Calculations on the strontium hafnium zirconium oxide Sr$_{2}$HfZrO$_{6}$ (space group C2/m, No. 12) with GGA-PBE yield a heat of formation of -3.36 eV per atom.